low-density non-crystalline InGaZnO4 (mass density 5.53 g/cm³), O atom (bonded to 2 Ga and 1 Zn; 2.50 Å from the defect) at interstitial H (charge -1; as H on metal; nearest metals Ga at 1.5 Å, Ga at 2.5 Å, Ga at 2.6 Å, Zn at 3.2 Å and Ga at 3.4 Å) / DFT-r2SCAN (remark: not checked against measurements; a learned potential made the glass; usually not the lowest form at this charge; includes a lasting rearrangement of the glass; without the cell's charged background, about 0.2 eV higher per unit of positive charge; with the core hole its sign may differ) / initial-state O 1s binding-energy shift (relative to its element's mean in the defect-free film) -0.20 eV / initial-state O 1s binding-energy shift (relative to the same atom without the defect) -0.54 eV